Calculated properties

magnesium cobaltite [Cmcm] was studied in PW91, where its calculated band gap equals 0.51 eV. Within HSE06@PBE, Br_{Cl} (site 2 of 2) in RbCsO6Cl2 [R3m] (1 in 6) is found to have a calculated widest gap near the Fermi level of 6.233 eV and a calculated gap between filled and empty levels of 6.233 eV. Within GGA-PBE, a (001)-oriented film of cadmium oxide (about 7 Å thick, with Cu for the outermost Cd) is found to have a magnetic moment of 0.21 μB per atom. V_{Sb}× (next to 2 Ga and 2 In) in GaInSb2 [P1] (36-atom cell, from the pure elements) was studied in r2SCAN+rVV10 (remark: doubtful: it includes the strain energy of another functional's geometry), where its formation energy equals 2.75 eV. Cs3RbAu4 [Im-3m] was studied in PET-MAD-S 1.6 (machine-learned potential), where its shear modulus (Hill average) equals 7.85 GPa, its Young's modulus (Hill average) equals 19.47 GPa, its highest zone-centre vibration of the computed cell equals 71.10 cm⁻¹, its energy of mixing from CsAu and RbAu in the Pm-3m structure equals 4.567 meV/atom, its Poisson's ratio (Hill average) equals 0.240 and its longitudinal speed of sound in a polycrystal equals 1.805 km/s. Li_{Ge} in GST124 [R-3m] (1 in 4) was studied in GGA-PBEsol, where its substitution energy equals -1.05 eV. A (110) slab of gallium antimonide (8.8 Å film) was studied in PW91, where its ionization energy equals 4.45 eV. When it is measured, the ionisation energy is 4.76 eV (single crystal, (110) face, photoelectric threshold). Within GGA-PBE, Hf5CN4 [I4/m] is found to have a lattice constant a of 7.226 Å, a lattice constant c of 4.556 Å, a density of 13.41 g/cm³, a mean distance to the nearest neighbour of 2.268 Å and a shortest distance between two atoms of 2.261 Å.